Q: What does r²SCAN+U give for manganese(II) sulfate (Cmcm, No. 63) (T/K = 600)?
A: The phonon frequency below which 50% of the heat is carried for a grain size of 100 nm is 83 1/cm and the phonon frequency below which 90% of the heat is carried for a grain size of 100 nm is 242 1/cm.

Q: What does r2SCAN give for magnesium sulphate (Cmcm, No. 63) (T/K = 600)?
A: The phonon frequency below which 50% of the heat is carried for a grain size of 100 nm is 128 1/cm and the phonon frequency below which 90% of the heat is carried for a grain size of 100 nm is 321 1/cm.

Task: estimate the r²SCAN+rVV10 result for RbCaSb (P4/nmm, No. 129) (T/K = 600).
Answer: phonon frequency below which 50% of the heat is carried for a grain size of 100 nm 48 1/cm and phonon frequency below which 90% of the heat is carried for a grain size of 100 nm 186 1/cm

Task: estimate the r²SCAN+U result for NiFe2(PO4)2 (P21/c, No. 14) (T/K = 300).
Answer: phonon frequency below which 50% of the heat is carried for a grain size of 100 nm 82 1/cm and phonon frequency below which 90% of the heat is carried for a grain size of 100 nm 182 1/cm

Q: What does r2SCAN give for orthorhombic perovskite SrNbO3 (T/K = 300)?
A: The phonon frequency below which 50% of the heat is carried for a grain size of 100 nm is 161 1/cm and the phonon frequency below which 90% of the heat is carried for a grain size of 100 nm is 405 1/cm.

Q: What does r2SCAN give for CuVF6 (P-1, No. 2) (T/K = 300)?
A: The phonon frequency below which 50% of the heat is carried for a grain size of 100 nm is 73 1/cm and the phonon frequency below which 90% of the heat is carried for a grain size of 100 nm is 356 1/cm.

Q: What does r2SCAN give for MnV3S8 (P63mc, No. 186) (T/K = 600)?
A: The phonon frequency below which 50% of the heat is carried for a grain size of 100 nm is 54 1/cm and the phonon frequency below which 90% of the heat is carried for a grain size of 100 nm is 103 1/cm.

Task: estimate the r²SCAN+rVV10 result for BaBi2O4 (C2/m) (at 300 K).
Answer: phonon frequency below which 50% of the heat is carried for a grain size of 100 nm 54 1/cm and phonon frequency below which 90% of the heat is carried for a grain size of 100 nm 362 1/cm

Q: What does r2SCAN give for cadmium germanium nitride (I-42d, No. 122) (T/K = 300)?
A: The phonon frequency below which 50% of the heat is carried for a grain size of 100 nm is 79 1/cm and the phonon frequency below which 90% of the heat is carried for a grain size of 100 nm is 216 1/cm.

Q: What does r2SCAN give for magnesium hydrogen selenite (P21/c, No. 14) (T/K = 300)?
A: The phonon frequency below which 50% of the heat is carried for a grain size of 100 nm is 60 1/cm and the phonon frequency below which 90% of the heat is carried for a grain size of 100 nm is 231 1/cm.

Task: estimate the r2SCAN result for LaHfSbO6 (P312, No. 149) (T/K = 300).
Answer: phonon frequency below which 50% of the heat is carried for a grain size of 100 nm 69 1/cm and phonon frequency below which 90% of the heat is carried for a grain size of 100 nm 241 1/cm

Task: estimate the r2SCAN result for Ba2ScAsO6 (Fm-3m, No. 225) (T/K = 300).
Answer: phonon frequency below which 50% of the heat is carried for a grain size of 100 nm 96 1/cm and phonon frequency below which 90% of the heat is carried for a grain size of 100 nm 279 1/cm

Q: What does r2SCAN give for Ba3Ga2N4 (Pnna, No. 52) (T/K = 600)?
A: The phonon frequency below which 50% of the heat is carried for a grain size of 100 nm is 69 1/cm and the phonon frequency below which 90% of the heat is carried for a grain size of 100 nm is 278 1/cm.

Q: What does r2SCAN give for SrSiF (R-3m) (at 300 K)?
A: The phonon frequency below which 50% of the heat is carried for a grain size of 100 nm is 92 1/cm and the phonon frequency below which 90% of the heat is carried for a grain size of 100 nm is 210 1/cm.

Q: What does r2SCAN give for La2OS2 (Cmc21, No. 36) (T/K = 300)?
A: The phonon frequency below which 50% of the heat is carried for a grain size of 100 nm is 56 1/cm and the phonon frequency below which 90% of the heat is carried for a grain size of 100 nm is 181 1/cm.

Task: estimate the r²SCAN+U result for YCrWO6 (Pna21) (at 600 K).
Answer: phonon frequency below which 50% of the heat is carried for a grain size of 100 nm 79 1/cm and phonon frequency below which 90% of the heat is carried for a grain size of 100 nm 201 1/cm

Q: What does r²SCAN+U+rVV10 give for O1-cobalt dioxide (T/K = 600)?
A: The phonon frequency below which 50% of the heat is carried for a grain size of 100 nm is 188 1/cm and the phonon frequency below which 90% of the heat is carried for a grain size of 100 nm is 452 1/cm.

Task: estimate the r2SCAN result for Zr3O3N2 (Cmc21) (at 300 K).
Answer: phonon frequency below which 50% of the heat is carried for a grain size of 100 nm 95 1/cm and phonon frequency below which 90% of the heat is carried for a grain size of 100 nm 270 1/cm

Q: What does r²SCAN+U give for Co2(AsO4)Cl (P21/m, No. 11) (T/K = 300)?
A: The phonon frequency below which 50% of the heat is carried for a grain size of 100 nm is 67 1/cm and the phonon frequency below which 90% of the heat is carried for a grain size of 100 nm is 183 1/cm.

Q: What does r2SCAN give for Pr3Sb5O12 (I-43m, No. 217) (T/K = 300)?
A: The phonon frequency below which 50% of the heat is carried for a grain size of 100 nm is 36 1/cm and the phonon frequency below which 90% of the heat is carried for a grain size of 100 nm is 200 1/cm.

Task: estimate the r2SCAN result for CuRuTeO6 (C2/c) (at 300 K).
Answer: phonon frequency below which 50% of the heat is carried for a grain size of 100 nm 76 1/cm and phonon frequency below which 90% of the heat is carried for a grain size of 100 nm 249 1/cm

Q: What does r2SCAN give for CdGa4P4S (R3m) (at 300 K)?
A: The phonon frequency below which 50% of the heat is carried for a grain size of 100 nm is 94 1/cm and the phonon frequency below which 90% of the heat is carried for a grain size of 100 nm is 157 1/cm.

Q: What does r2SCAN give for palladium metaarsenate (P-31m, No. 162) (T/K = 600)?
A: The phonon frequency below which 50% of the heat is carried for a grain size of 100 nm is 107 1/cm and the phonon frequency below which 90% of the heat is carried for a grain size of 100 nm is 362 1/cm.

Task: estimate the r2SCAN result for BaBiAsO6 (P312) (at 300 K).
Answer: phonon frequency below which 50% of the heat is carried for a grain size of 100 nm 62 1/cm and phonon frequency below which 90% of the heat is carried for a grain size of 100 nm 161 1/cm

Q: What does r2SCAN give for SmF3 (Pnma) (at 300 K)?
A: The phonon frequency below which 50% of the heat is carried for a grain size of 100 nm is 80 1/cm and the phonon frequency below which 90% of the heat is carried for a grain size of 100 nm is 203 1/cm.

Q: What does r²SCAN+U give for BaSrMn2O6 (P63/mmc) (at 300 K)?
A: The phonon frequency below which 50% of the heat is carried for a grain size of 100 nm is 125 1/cm and the phonon frequency below which 90% of the heat is carried for a grain size of 100 nm is 368 1/cm.

Q: What does r²SCAN+rVV10 give for BaAgAuGeS4 (C2, No. 5) (T/K = 300)?
A: The phonon frequency below which 50% of the heat is carried for a grain size of 100 nm is 32 1/cm and the phonon frequency below which 90% of the heat is carried for a grain size of 100 nm is 83 1/cm.

Q: What does r²SCAN+rVV10 give for CsBiZnTe3 (Cmcm, No. 63) (T/K = 300)?
A: The phonon frequency below which 50% of the heat is carried for a grain size of 100 nm is 32 1/cm and the phonon frequency below which 90% of the heat is carried for a grain size of 100 nm is 89 1/cm.

Task: estimate the r²SCAN+rVV10 result for TeSe2 (C2) (at 600 K).
Answer: phonon frequency below which 50% of the heat is carried for a grain size of 100 nm 37 1/cm and phonon frequency below which 90% of the heat is carried for a grain size of 100 nm 87 1/cm

Task: estimate the r2SCAN result for monazite-type strontium selenate (T/K = 300).
Answer: phonon frequency below which 50% of the heat is carried for a grain size of 100 nm 54 1/cm and phonon frequency below which 90% of the heat is carried for a grain size of 100 nm 370 1/cm

Task: estimate the r2SCAN result for Sr7CaPd2O12 (R32) (at 600 K).
Answer: phonon frequency below which 50% of the heat is carried for a grain size of 100 nm 70 1/cm and phonon frequency below which 90% of the heat is carried for a grain size of 100 nm 191 1/cm

Q: What does r2SCAN give for K2Cu2ThS4 (C2/m) (at 300 K)?
A: The phonon frequency below which 50% of the heat is carried for a grain size of 100 nm is 46 1/cm and the phonon frequency below which 90% of the heat is carried for a grain size of 100 nm is 107 1/cm.